DFT results

Ge1 Pd1 S2 Se1 in No. 12 by DD-RSH-CAM -> theoretical electronic band gap 2.40 eV
Ag4Al3 in Immm, -1% biaxial strain in the (001) plane by r²SCAN+SOC -> theoretical electronic band gap 0.00 eV
ZnO in R3m, +4.5% uniaxial strain along [0001] by DFT (PBEsol) -> theoretical electronic band gap 0.57 eV [measured: unstrained ZnO (phase not stated): band gap 3.35 eV (bulk literature value)]
Cu2 Zn3 in No. 164, fixed Cu<sub>2</sub>Al<sub>3</sub> cell by hybrid DFT (HSE06) -> theoretical electronic band gap 0.00 eV